## amorphous 2:3:1 indium-gallium-zinc oxide, O atom (bonded to 2 Ga; to 2 Ga and 1 Zn without the defect; 3.49 Å from the defect) at interstitial H (charge -1; as H on metal; nearest metals Ga at 1.7 Å, Zn at 1.7 Å, Ga at 2.5 Å, In at 3.5 Å and In at 3.6 Å)
HSE06 on r2SCAN geometries results
remark: such values missed their lab check; a learned potential made the glass; usually not the lowest form at this charge; includes a lasting rearrangement of the glass
C_Q (e²qQ/h) of ¹⁷O: -6.47 MHz

## amorphous gallium zinc oxide with an atomic Ga:Zn ratio of 2:1, O atom (bonded to 2 Ga and 1 Zn at 1.81 to 1.98 Å), defect-free quenched configuration #7
r2SCAN with semicore states results
remark: such values missed their lab check; a learned potential made the glass
C_Q (e²qQ/h) of ¹⁷O: 5.42 MHz

## amorphous gallium zinc oxide with an atomic Ga:Zn ratio of 5:1, O atom (bonded to 3 Ga; 3.76 Å from the defect) at interstitial H (charge +1; as a hydroxyl; nearest metals Ga at 2.5 Å, Ga at 2.6 Å, Ga at 3.1 Å, Ga at 3.4 Å and Ga at 3.5 Å)
HSE06 on r2SCAN geometries results
remark: such values missed their lab check; a learned potential made the glass
C_Q (e²qQ/h) of ¹⁷O: 5.78 MHz

## amorphous indium gallium oxide with an atomic In:Ga ratio of 2:1, O atom (neighbours In at 2.05 Å (which has 6 O), In at 2.12 Å (6 O), In at 2.17 Å (6 O), In at 2.65 Å (5 O); 2.75 Å from the defect) at an O vacancy (charge 0; the missing O was bonded to 2 In and 1 Ga; nearest metals In at 1.6 Å, Ga at 1.7 Å, In at 2.6 Å, In at 3.3 Å and In at 3.6 Å)
LAK on r2SCAN geometries results
remark: such values missed their lab check; a learned potential made the glass
C_Q (e²qQ/h) of ¹⁷O: -3.71 MHz
asymmetry ηQ of the quadrupole coupling tensor: 0.58

## amorphous indium gallium oxide with an atomic In:Ga ratio of 1:5, O atom (bonded to 1 In and 2 Ga; 2.94 Å from the defect) at an O vacancy (charge +2; the missing O was bonded to 3 Ga; nearest metals Ga at 1.4 Å, Ga at 2.2 Å, Ga at 2.4 Å, Ga at 3.4 Å and Ga at 3.5 Å)
r2SCAN results
remark: such values missed their lab check; a learned potential made the glass; the structure isn't a minimum in HSE06; includes a lasting rearrangement of the glass
C_Q (e²qQ/h) of ¹⁷O: 4.54 MHz
asymmetry ηQ of the quadrupole coupling tensor: 0.18

## amorphous indium gallium oxide with an atomic In:Ga ratio of 1:1, O atom (bonded to 3 In and 1 Ga; to 2 In and 1 Ga without the defect; 3.14 Å from the defect) at an O vacancy holding two H (charge 0; as two H on metals; the missing O was bonded to 2 In and 2 Ga; nearest metals Ga at 2.2 Å, Ga at 2.2 Å, In at 2.3 Å, In at 2.8 Å and In at 3.4 Å)
r2SCAN results
remark: such values missed their lab check; a learned potential made the glass; the sign means little, as η is near 1
C_Q (e²qQ/h) of ¹⁷O: -0.91 MHz
asymmetry ηQ of the quadrupole coupling tensor: 0.95

## amorphous-phase InGaZnO4, O atom (bonded to 2 In, 1 Ga and 1 Zn; 3.89 Å from the defect) at an O vacancy holding one H (charge -1; as H on metal; the missing O was bonded to 2 In and 1 Zn; nearest metals In at 1.8 Å, In at 1.9 Å, Zn at 2.2 Å, Ga at 2.8 Å and Ga at 3.0 Å)
HSE06 on r2SCAN geometries results
remark: such values missed their lab check; a learned potential made the glass; the structure isn't a minimum in HSE06; it may ionize in a larger cell; metals trap two of the electrons, and in HSE06 such forms are almost never as stable as charge +1
C_Q (e²qQ/h) of ¹⁷O: -3.04 MHz

## amorphous In-Zn oxide (In:Zn = 1:5), O atom (bonded to 4 Zn at 1.93 to 2.05 Å), defect-free, quenched sample 6
LAK on r2SCAN geometries results
remark: such values missed their lab check; a learned potential made the glass
C_Q (e²qQ/h) of ¹⁷O: 2.35 MHz

## amorphous gallium zinc oxide with an atomic Ga:Zn ratio of 1:1, O atom (bonded to 3 Zn at 1.88 to 1.94 Å), defect-free quenched configuration #8
r2SCAN with semicore states results
remark: such values missed their lab check; a learned potential made the glass
C_Q (e²qQ/h) of ¹⁷O: 5.70 MHz

## amorphous 1:3:6 indium-gallium-zinc oxide, O atom (bonded to 4 Zn; 3.30 Å from the defect) at an O vacancy (charge 0; the missing O was bonded to 1 Ga and 3 Zn; nearest metals Zn at 1.7 Å, Zn at 1.7 Å, Zn at 1.9 Å, Ga at 2.1 Å and Ga at 3.3 Å)
HSE06 on r2SCAN geometries results
remark: such values missed their lab check; a learned potential made the glass; the sign means little, as η is near 1
C_Q (e²qQ/h) of ¹⁷O: -2.39 MHz

## amorphous indium zinc oxide with an atomic In:Zn ratio of 5:1, O atom (bonded to 4 In; 3.80 Å from the defect) at an O vacancy with one H 4.1 Å away (charge +1; as H on metal; the missing O was bonded to 4 In; the metals nearest to the vacant site are In at 2.2 Å, In at 2.3 Å, In at 2.5 Å, In at 2.7 Å and Zn at 2.9 Å)
r2SCAN results
remark: such values missed their lab check; a learned potential made the glass
C_Q (e²qQ/h) of ¹⁷O: -2.35 MHz
asymmetry ηQ of the quadrupole coupling tensor: 0.16

## amorphous indium gallium oxide with an atomic In:Ga ratio of 3:1, O atom (bonded to 2 In and 1 Ga; 2.67 Å from the defect) at an O vacancy with one H 3.6 Å away (charge -1; as H on metal; the missing O was bonded to 3 In and 1 Ga; the metals nearest to the vacant site are Ga at 1.3 Å, In at 1.7 Å, In at 2.6 Å, In at 2.6 Å and In at 3.7 Å)
LAK on r2SCAN geometries results
remark: such values missed their lab check; a learned potential made the glass; metals trap two of the electrons, and in HSE06 such forms are almost never as stable as charge +1
C_Q (e²qQ/h) of ¹⁷O: 5.12 MHz